Simulation summary

* LiNb$_{13}$O$_{33}$ in C2/m, [100]–[010] shear strain: +0.75%: PET-OMat-S+D3(BJ) (machine-learned potential) (remark: doubtful: the cells may differ in a second way, such as a distortion that only some of them made, so their differences needn't come from the stated change) energy relative to the unstrained structure 0.015 meV atom⁻¹
* PtTaF$_6$ in C2/m, -2.4% (100) biaxial strain: TASK calculated band gap 0.00 eV
* ordered Ta$_{0.5}$Nb$_{0.5}$Co$_2$Mo in P-4m2, +1.5% (001) biaxial strain: DFT-r2SCAN strain perpendicular to the (001) plane -2.022 %
* La3BiSe2 in P-3m1, +1.5% biaxial strain in the (0001) plane: PET-OMAD-S (machine-learned potential) energy relative to the unstrained structure 2.112 meV atom⁻¹, mean biaxial stress (tension positive) 0.685 GPa
* Hf$_3$Fe$_4$In in R-3m: DFT-PBEsol cell volume per atom 14.6 Å³ per atom
* B2 MgLa: HSE12+SOC calculated band gap 0.00 eV [experiment: band gap 0 eV (a metal, no gap)]
* A15 niobium stannide, +2.4% strain applied along the [001] axis: DFT-r2SCAN theoretical density 8.789 g/cm³, mean distance to the closest neighbouring atom 2.688 angstrom, shortest Sn–X distance (X in the first shell) 2.959 angstrom, longest center-to-vertex distance in the Sn coordination polyhedron 2.998 angstrom, mean transverse normal strain -0.866 % [experiment: unstrained Nb3Sn (Cr3Si type, Pm-3n): density 8.95 g/cm³]
* lithium hexafluorostannate (Li$_2$SnF$_6$) in P321, +2% (10-10) biaxial strain: r²SCAN+D3(BJ)-ATM CBM effective mass 0.78 m_0